Calculated properties

According to PET-OMAD-S (machine-learned potential), B4NP2As in Pmm2 has a cell volume per atom of 10.5 Å^3/atom.
According to HSE06+D3, B2Cl3I3 in P-6 has a cell volume per atom of 39.3 Å^3/atom.
According to GGA-PBEsol, chalcopyrite ZnSiP2 has a cell volume per atom of 18.7 Å^3/atom.
At the BEEF-vdW level, Lu2PdAg in P4/mmm shows a cell volume per atom of 22.0 Å^3/atom.